cubic BAs (space group F-43m), at 3 GPa by DFT (PBEsol) -> mean electron mass 0.29 m_e
NaCl-type CaS, +2% uniaxial strain along [001], other dimensions held by PBE+D4 (remark: doubtful) -> mean electron mass 0.42 m_e
GaBPSb (space group P3m1), +1% biaxial strain in the (0001) plane by GLLB-SC (remark: doubtful) -> mean electron mass 0.36 m_e
Li3Sb (space group Fm-3m) by PBE+SOC -> mean electron mass 0.35 m_e
ZrSiC2 (space group P3m1) by TASK (remark: doubtful) -> mean electron mass 0.26 m_e
MgO (space group Fm-3m) by DFT (PBE) -> mean electron mass 0.35 m_e
ordered Mg0.5Zn0.5O (space group P-6m2), -1% biaxial strain in the (0001) plane by DFT (PBEsol) -> mean electron mass 0.24 m_e
HfNiGe (space group F-43m), -3.6% biaxial strain in the (001) plane, other dimensions held by DFT (PBEsol) (remark: doubtful) -> mean electron mass 0.62 m_e
dolomite (CaMgC2O6), at 6 GPa by DFT (PBEsol) -> mean electron mass 2.03 m_e
antifluorite Rb2Se (space group Fm-3m), -1.5% biaxial strain in the (001) plane by r2SCAN meta-GGA -> mean electron mass 0.33 m_e
greenockite (CdS), at 2 GPa by TASK -> mean electron mass 0.22 m_e; vs experimental value: CdS (P63mc) at ambient pressure: electron mass 0.2 m_e (at Γ)
α-AlH3, at 20 GPa by GLLB-SC -> mean electron mass 0.36 m_e
cristobalite-type BPO4 (space group I-4) by r2SCAN meta-GGA -> mean electron mass 0.56 m_e
AlB2N3 (space group I-4m2), -1% biaxial strain in the (100) plane by PBEsol+D3(BJ) -> mean electron mass 0.42 m_e
InGaN2 (space group R-3m) by DFT (PBEsol) -> mean electron mass 0.28 m_e
Cu2O (space group Pn-3m) by PBE+D3 -> mean electron mass 0.95 m_e; vs experimental value: electron mass 1 m_e